{"formula": "Cu4Y4K2Se9", "sg": "C2/m, monoclinic", "xc": "hybrid DFT (HSE06)", "computed least direct gap [eV]": 1.75}
{"formula": "SnTiO4", "sg": "Cmmm, orthorhombic", "xc": "an optimally tuned hybrid with spin-orbit coupling", "computed band gap [eV]": 3.85}